compound & space group & theory & static dielectric constant ε0 \\
\hline
ordered Sc0.5In0.5N & Pmmn, #59 & GGA-PBEsol & 42.1 \\